Calculated properties

## Ga2TeS2 in I41md
HSE06+D3 results
magnetization M: 0.00 Bohr magnetons per atom

## TaCeC2 in C2/m
r2SCAN results
magnetization M: 0.00 Bohr magnetons per atom